Crystal, Case, Method, Remark, Switched charge density along c divided by two (Ps) [μC/cm²]
Y-doped wurtzite AlN with Y on 8.33% of cation sites, "(0001) film at +1% biaxial strain, one quasi-random Al44Y4N48 cell, uniform polarization reversal through the layered hexagonal structure", r2SCAN, -, 121.8
wurtzite ZnO:Y with 12.5% cation-site substitution and 6.25% of cation sites vacant for charge compensation, "stress-free, one quasi-random Zn39Y6O48 cell, uniform polarization reversal through the layered hexagonal structure", LDA, includes an atom's hop to another site, 90.4
wurtzite Al0.67Sc0.33N with Y on 16.7% of the cation sites, "(0001) film at 0% biaxial strain, one quasi-random Al24Sc16Y8N48 cell, uniform polarization reversal through the layered hexagonal structure", PBEsol, -, 85.5
wurtzite Zn0.67Mg0.33O:Al with 12.5% cation-site substitution and 6.25% of cation sites vacant for charge compensation, "stress-free, one quasi-random Zn23Mg16Al6O48 cell, uniform polarization reversal through the layered hexagonal structure", PBEsol, -, 80.4